Task: estimate the r2SCAN+rVV10 result for antiperovskite Co3InN.
Answer: magnetization M 0.64 μB per atom

Q: What does AM05 give for ordered W0.5Mo0.5Al (No. 6) (lattice parameters set to WMoNi2 values) (remark: doubtful)?
A: The avg. Fermi velocity vF is 5.318 10⁵ m/s.

Task: estimate the DFT-PBEsol result for Ra2LaBiO6 (No. 148).
Answer: electron band mass 0.47 m₀

Q: What does RS-DDH give for Mg3MoO6 (R3)?
A: The calculated Eg is 4.49 eV.